[r2SCAN+rVV10] monoclinic C7H4ONBr (#4): electron effective mass me* at 3° from a = 6.0 m_e, b-axis electron effective mass = 7.2 m_e, electron effective mass along a direction 3° from the reciprocal axis c* = 34 m_e